DFT results

Formula	Space group	Functional	Volume [Å³ per atom]
monoclinic Cu4GeMg2SSe7Si	Pm	PET-OMAD-S+D3(BJ) (machine-learned potential)	20.7
orthorhombic Pb3Se2SnTe2	Imm2	PBEsol	30.3